Ca3GeO [Pnma] | r²SCAN | electron effective mass along b 0.17 m0 | electron effective mass along [100] 0.18 m0 | m_e*[001] 0.19 m0
LaSe2F [Pm] | r²SCAN+rVV10 | m_e* (18° from [10−1]) 0.25 m0 | electron effective mass along b 0.54 m0 | m_e* (10° from [101]) 0.60 m0
C16H16N2 [Cc] | r²SCAN+rVV10 | effective mass of electrons at an angle of 10° to the normal of the (100) plane 1.1 m0 | electron effective mass along b 3.3 m0 | electron effective mass at 10° from the c axis 4.9 m0
ordered TiI0.5Br0.5Cl [Pmn21] | r²SCAN+U+rVV10 | electron effective mass along [100] 4.2 m0 | electron effective mass along b 6.4 m0
Rb2PbSn2Se4 [C2/m] | r²SCAN+rVV10 | electron effective mass along b 0.22 m0 | effective mass of electrons at an angle of 10° to the normal of the (100) plane 0.46 m0 | electron effective mass at 10° from the c axis 0.86 m0
MgWO4 [P2/c] | r²SCAN | electron effective mass at 11° from the c axis 1.7 m0 | electron effective mass along b 2.6 m0 | effective mass of electrons at an angle of 11° to the normal of the (100) plane 3.0 m0
Na2PbUO6 [R3] | r²SCAN | electron effective mass in the ab plane 3.2 m0 | m_e*[001] 1.1 m0
BeP2 [C2/c] | r²SCAN | electron effective mass along a direction 3° from the reciprocal axis c* 0.39 m0 | electron effective mass along b 0.49 m0 | m_e* (3° from [100]) 0.56 m0
C14H14CuIN2O2 [Pc] | r²SCAN+rVV10 | electron effective mass along b 4.3 m0 | electron effective mass along a direction 2° from the reciprocal axis c* 12 m0 | m_e* (2° from [100]) 16 m0
NaCuHf2Se5 [Cmcm] | r²SCAN | electron effective mass along [100] 0.24 m0 | m_e*[001] 3.6 m0 | electron effective mass along b 20 m0
CaBiGa2O6 [R3] | r²SCAN | electron effective mass in the ab plane 0.63 m0 | m_e*[001] 1.0 m0
Li2UO4 [Pnma] | r²SCAN | m_e*[001] 22 m0
Ba2RuO5(OH) [Cm] | r²SCAN | electron effective mass at 2° from the c axis 3.5 m0 | electron effective mass along b 3.8 m0 | effective mass of electrons at an angle of 2° to the normal of the (100) plane 5.6 m0
Li4Tb3BiS8 [R-3m] | r²SCAN | electron effective mass in the ab plane 0.55 m0 | m_e*[001] 0.69 m0
tetragonal YTaO4 [I41/a] | r²SCAN | electron effective mass in the ab plane 1.8 m0 | m_e*[001] 26 m0
CsBaCrF6 [Imma] | r²SCAN+U | electron effective mass along [100] 0.74 m0 | m_e*[001] 12 m0 | electron effective mass along b 17 m0